First-principles data

Formula, Case, Method, Remark, Result
the reaction CH3OH* → CH2OH* + H* on Mo(321) precovered with 1.8 acac per nm², "1.67 nm² cell, acac: acetylacetonate", optB88-vdW//rev-vdW-DF2, the same calculation in rev-vdW-DF2 missed its lab check on clean surfaces' barriers; the layer has a lower arrangement that the search missed; any barrier to entering the layer is left out, TS energy vs. gas-phase reactant -0.33 eV
reaction TiF4* → TiF3* + F* on Al-terminated γ-TiAl(110) precovered with 8.8 CH3 per nm², surface cell area 1.37 nm², rev-vdW-DF2, "this method missed its lab check on clean surfaces' barriers; the layer has a lower arrangement that the search missed; the barrier may be too high, as the path starts above the reactants' lowest state; the surface itself rearranges; the layer rearranges into a higher form than its reference, and a lower one may exist; the search may have missed a lower arrangement of the layer; may include a further rebuilding of the surface; the layer is metastable; any barrier to entering the layer is left out", TS energy vs. gas-phase reactant -0.41 eV
reaction Co(EtCp)2* → Co(cyclo[C(CHCH3)CHCHCHCH])(EtCp)* + H* on Si-terminated CoSi2(111) precovered with 4.7 I per nm², surface cell area 1.49 nm², r2SCAN+rVV10//rev-vdW-DF2, the same calculation in rev-vdW-DF2 missed its lab check on clean surfaces' barriers, "TS energy vs. gas-phase reactant -0.25 eV; ETS(covered) − ETS(clean), both relative to the gas phase 0.37 eV"
reaction Ru(hfac)2(CO)2* → Ru(CF3C(O)CC(CF3)O)(hfac)(CO)2* + H* on Ru(0001) precovered with 13.2 Al per nm², "1.59 nm² cell, hfac: hexafluoroacetylacetonate", RPBE//rev-vdW-DF2, "the barrier may be too high, as the path starts above the reactants' lowest state; the surface itself rearranges; the layer rearranges into a higher form than its reference, and a lower one may exist; the search may have missed a lower arrangement of the layer", TS energy vs. gas-phase reactant 2.08 eV
"AlCl₃* ⟶ AlCl₂* + Cl* on a 5.6 nm⁻² Cl-precovered, Al-terminated RuAl(100) surface", surface cell area 1.07 nm², optB88-vdW//rev-vdW-DF2, the same calculation in rev-vdW-DF2 missed its lab check on clean surfaces' barriers; the saddle has no imaginary mode on a rigid slab; the search may have missed a lower arrangement of the layer; any barrier to entering the layer is left out, TS energy vs. gas-phase reactant -1.53 eV
dissociation of adsorbed (CH₃)₂NNH₂ into adsorbed CH₃N(CH₂)NH₂ and H on F-precovered Rh(111) (9.9 F atoms per nm²), surface cell area 1.01 nm², optB88-vdW//rev-vdW-DF2, the same calculation in rev-vdW-DF2 missed its lab check on clean surfaces' barriers; any barrier to entering the layer is left out, TS energy vs. gas-phase reactant -2.78 eV
the reaction Si2H6* → SiH3SiH2* + H* on Ru/Si-terminated CsCl-type RuSi(110) precovered with 13.4 O per nm², 0.97 nm² cell, rev-vdW-DF2, this method missed its lab check on clean surfaces' barriers; the layer has a lower arrangement that the search missed; the saddle has no imaginary mode on a rigid slab; the surface itself rearranges; may include a further rebuilding of the surface; any barrier to entering the layer is left out; DFT didn't follow the whole path, TS energy vs. gas-phase reactant -0.09 eV
the reaction Al(iPr-amd)Cl2* → AlCl2* + iPr-amd* on Al/Cu-terminated η2-CuAl(001) (axes b < c < a), "iPr-amd: N,N'-diisopropylacetamidinate", RPBE//rev-vdW-DF2, -, TS energy vs. gas-phase reactant 0.57 eV
the reaction SiH3N(CH3)2* → N(CH3)2* + SiH3* on Si-terminated tetragonal MoSi2(112) precovered with 19.4 Mo per nm², 1.24 nm² cell, r2SCAN+rVV10//rev-vdW-DF2, "the same calculation in rev-vdW-DF2 missed its lab check on clean surfaces' barriers; the barrier may be too high, as the path starts above the reactants' lowest state; the surface itself rearranges; the layer rearranges into a higher form than its reference, and a lower one may exist", TS energy vs. gas-phase reactant -2.69 eV
splitting of surface-bound H₂O₂ into surface-bound OOH and H on the iridium (111) surface already carrying 1.9 cyclopentadienyl ligands per square nanometer, surface cell area 1.61 nm², RPBE//rev-vdW-DF2, the layer has a lower arrangement that the search missed; any barrier to entering the layer is left out, TS energy vs. gas-phase reactant 0.47 eV